DFT results

CsBr3 [Pnma], electrons by r2SCAN+SOC (remark: The electrons are so heavy that they may hop rather than move in bands, which the calculation assumes) -> maximum S²σ/τ at room temperature 5.2 ×10¹⁰ W/(m K² s), maximum S²σ/τ at 600 K 4.1 ×10¹⁰ W/(m K² s), maximum S²σ/τ at 900 K 3.1 ×10¹⁰ W/(m K² s)
monoclinic YSc3O6 [P21/m], at 300 K by DFT (r2SCAN) -> 50% thermal conductivity accumulation frequency at 100 nm grain size 127 cm-1, 90% thermal conductivity accumulation frequency at 100 nm grain size 289 cm-1
BaErCuSe3 [Cmcm] by r2SCAN+rVV10 -> Ba phonon band center 85 cm-1, Er phonon band center 103 cm-1, Cu phonon band center 115 cm-1, Se phonon band center 144 cm-1
monoclinic Ba2PrRuO6 [C2/m] by DFT (r2SCAN) -> averaged Ba self-IFC 78 N/m, averaged Pr self-IFC 240 N/m, averaged Ru self-IFC 534 N/m, averaged O self-IFC 156 N/m
orthorhombic CdC2H3PO3·H2O [Pmn21] by r2SCAN+rVV10 and r2SCAN -> frequency of the most intense Raman mode 72 cm-1, area percentage of the strongest Raman peak 14, absolute Raman efficiency of the dominant peak 110 ×10⁻⁹ per cm per sr, total Raman scattering efficiency S 770 ×10⁻⁹ per cm per sr, mean ε_∞ 2.80
monoclinic Na2BeB2O5 [C2/c], at 600 K by DFT (r2SCAN) -> median group velocity v_g of the heat carriers in the most thermally resistive direction 1.7 km/s, κ-weighted median phonon lifetime for transport along the least conductive direction 0.97 ps
monoclinic Y2GeO5 [P21/c] by DFT (r2SCAN) -> energy above hull (E_hull) 0.0 meV/atom, cohesive energy (E_coh) 6.47 eV atom⁻¹, crystal density 5.10 g/cc [measured: Y2GeO5 (phase not stated): density = 4.83 g/cm³]
tetragonal Cu2InAlSe4 [I-4] by DFT (r2SCAN) -> highest polar LO phonon frequency 358 cm-1